Computed values

| formula | case | method | remark | stable charge q for E<sub>V</sub> ≤ E<sub>F</sub> ≤ E<sub>C</sub> of Si [e] |
|---|---|---|---|---|
| sodium interstitial (Na_i) in the vicinity of the Si(001)–SiO<sub>2</sub> interface (structural model 2) | 0.3 Å into the amorphous SiO2 from interface 1, bonded to 5 O at charge +1 | TASK | one site in one model; shallow levels aren't counted | 1 |